DFT results

CsCl-type RhIn (Pm-3m), +0.8% biaxial strain in the (110) plane by LDA -> density of states within about 0.2 eV of the Fermi level 0.601 states/eV per atom, mean Fermi velocity 4.052 10⁵ m/s, energy relative to the unstrained cell 1.390 meV/atom, mean in-plane stress, positive in tension 1.822 GPa
SrCaPt2Zn (Imm2) by PBEsol -> density of states within about 0.2 eV of the Fermi level 0.418 states/eV per atom, shear modulus (Hill average) 35.12 GPa, Young's modulus (Hill average) 92.16 GPa, Poisson's ratio (Hill average) 0.312, longitudinal speed of sound in a polycrystal 3.786 km/s, transverse speed of sound in a polycrystal 1.979 km/s